Calculated properties

compound	symmetry	case	method	remark	smallest-magnitude principal value of the ¹⁷O hyperfine tensor [MHz]	¹⁷O HFC principal value Aii (second largest in magnitude) [MHz]	¹⁷O HFC principal value Aii (greatest in magnitude) [MHz]	core correction A1c to the ¹⁷O Fermi-contact hyperfine coupling [MHz]
monoclinic hafnium oxide	P2_1/c, #14	N_O-Sn_Hf associate, charge +2, spin 1/2, on the O site with 3 Hf at a mean 2.08 Å, about C1 symmetry, nucleus: O with 3 Hf at 2.05 to 2.15 Å, 2.6 Å from the atom with the most spin	HSE06	-	-0.50	-0.93	-17.0	4.37
theta-alumina	-	F_O-N_O associate, charge +1, spin 1/2, on the O site with 3 Al at a mean 1.83 Å and the O site with 3 Al at a mean 1.79 Å, about C1 symmetry, nucleus: O with 3 Al at 1.76 to 1.89 Å, 2.72 Å from the atom with the most spin	HSE06	-	0.48	0.51	-7.85	1.97
monoclinic zirconia	-	Ca_Zr-Ta_Zr associate, charge 0, spin 1/2, about C1 symmetry, nucleus: O with 2 Zr at 2.13 to 2.22 Å and 1 Ca at 2.28 Å, with the most spin	HSE06	this charge is never the stable one	83.3	84.4	-290	106